Simulation summary

Calculations on a neutral O vacancy (site 1 of 5) in Lu2GeSiO7 [Cm] (33-atom cell) with HSE yield a largest shift of a host atom of 0.789 Å.
With r²SCAN, we obtain for the neutral point defect Hᵢ in Pd₁₄AuBi [P4/mmm] (calculated in a cell of 32 atoms) a largest shift of a host atom of 0.028 Å.
With r2SCAN+D3(BJ), we obtain for the neutral point defect Seᵢ in Sb₂Se [P-3m1] (calculated in a cell of 36 atoms) a largest shift of a host atom of 1.061 Å.
With r²SCAN, we obtain for the neutral point defect Cᵢ in Sc₂HfN₃ [P-3m1] (calculated in a cell of 24 atoms) a largest shift of a host atom of 0.639 Å.
With r²SCAN, we obtain for the neutral point defect Heᵢ in CsRbAuP [Ama2] (calculated in a cell of 32 atoms) a largest shift of a host atom of 0.235 Å.
Calculations on the neutral point defect Arᵢ in YAlSi [I4₁md] (calculated in a cell of 30 atoms) with r²SCAN yield a largest shift of a host atom of 0.674 Å.
Calculations on the neutral point defect Fᵢ in HfTe₂ [P-3m1] (biaxial ε∥ = -2.4% on (0001), 27 atoms/cell) with rev-vdW-DF2 yield a largest shift of a host atom of 0.286 Å.
Calculations on the neutral point defect Oᵢ in Ti₃CS [Cmcm] (calculated in a cell of 30 atoms) with r²SCAN yield a largest shift of a host atom of 0.129 Å.
Calculations on the neutral point defect Oᵢ in Pt₄Ni [I4/m] (calculated in a cell of 30 atoms) with GGA-PBEsol yield a largest shift of a host atom of 0.393 Å.
Calculations on the neutral point defect V_Zn (next to 3 Au, 4 Cu, 1 Ni and 6 Zn) in NiAuCu₂Zn₄ [R-3m] (calculated in a cell of 32 atoms) with r²SCAN yield a largest shift of a host atom of 0.172 Å.
Calculations on the neutral point defect Sᵢ in Ti₃InS₆ [P-3m1] (calculated in a cell of 30 atoms) with r2SCAN+rVV10 yield a largest shift of a host atom of 2.329 Å.
Calculations on the neutral point defect Snᵢ in ZnSnSi₂O₇ [C2/c] (calculated in a cell of 44 atoms) with r²SCAN yield a largest shift of a host atom of 2.171 Å.
Calculations on the neutral point defect Oᵢ in CaIrCoSi₂ [I-4m2] (calculated in a cell of 25 atoms) with r²SCAN yield a largest shift of a host atom of 0.206 Å.
Calculations on a neutral Te vacancy (next to 2 Ni) in NiSnTe4 [P2/m] (24-atom cell) with GGA-PBEsol yield a largest shift of a host atom of 0.306 Å.
With r²SCAN, we obtain for the neutral point defect Seᵢ in Hf₂Se₃ [P2₁/m] (calculated in a cell of 30 atoms) a largest shift of a host atom of 0.559 Å.
With r²SCAN, we obtain for a neutral H interstitial in Ta8W [I4/mmm] (27-atom cell) a largest shift of a host atom of 0.064 Å.